First-principles data

Formula, Symmetry, System, Functional, Remark, Result
alpha-molybdenum trioxide, -, "substitutional Ag impurity at the Mo site, 25% Ag substitution", rVV10, -, net spin moment of the cell 2.936 μB; largest spin moment on one atom 0.941 μB
Mg2SSe, I-42d, -, HSE06 hybrid DFT, -, calculated widest gap near the Fermi level 3.955 eV; calculated gap between filled and empty levels 3.955 eV
4H-cadmium bromide, -, "2D sheet, 1-layer-thick film", rVV10, -, mean electron effective mass 0.36 electron masses
Ta2NbAl9, I4/mmm, "Pb substituting for Al (site 4 of 4), 1 in 36", vdW-DF, doubtful: it includes the strain energy of another functional's geometry, substitution energy 2.9 eV